DFT results

With HSE06, we obtain for CsNa2LaCl6 (R3) a theoretical direct band gap of 6.586 eV.
Calculations on TlCdFBr2 (P21/m) (ε_biax = +1% in the (001) plane, all other strains zero) with LDA yield a theoretical bandgap of 2.9 eV.
With PBEsol, we obtain for trirutile MgBi2O6 ([001] axis strained by +3%, remaining dimensions unchanged) a strain energy per atom of 9.400 meV per atom and a stress along the uniaxial loading direction (positive for tension) of 7.577 GPa.
With r2SCAN, we obtain for In2Ga2PNAs2 (Pm) a crystallographic density D_x of 5.468 g/cm3, a ⟨d_NN⟩ of 2.235 angstrom, a lattice parameter a of 6.466 angstrom, a unit-cell parameter b of 3.923 angstrom, a lattice constant c of 6.751 angstrom and a β angle of the conventional unit cell of 90.04 °.